Calculated properties

| formula | case | theory | result |
|---|---|---|---|
| 4H-SiC | complex of Ti incorporated on the Si sublattice and O incorporated on the C sublattice (TiSi–OC), 4H polytype, charge -1, spin 1/2, on the hexagonal site of C and the quasi-cubic site of Si, about Cs symmetry, nucleus: C with 3 Si at 1.84 to 1.85 Å and 1 Ti at 2.07 Å, 2.07 Å from the atom with the most spin, mean of 2 alike | PBEsol on HSE06 geometries | isotropic ¹³C hyperfine coupling constant -6.42 MHz; dipolar part of the ¹³C hyperfine interaction, (A∥ − A_iso)/2 -1.10 MHz; N↑ − N↓ in the atom's Voronoi cell 0.018 electrons |
| diamond (C) | complex of S on a lattice site and N on a lattice site (SC–NC), charge +2, spin 1/2, about C3v symmetry, nucleus: C with 4 C at 1.52 to 1.55 Å, 4.26 Å from the atom with the most spin, mean of 3 alike | DFT-HSE06 | isotropic ¹³C hyperfine coupling constant 15.8 MHz; dipolar part of the ¹³C hyperfine interaction, (A∥ − A_iso)/2 2.20 MHz; N↑ − N↓ in the atom's Voronoi cell 0.019 electrons; local s-channel spin population (PAW-sphere projection) 0.002 electrons; site-projected net spin of p character (PAW sphere) 0.009 electrons |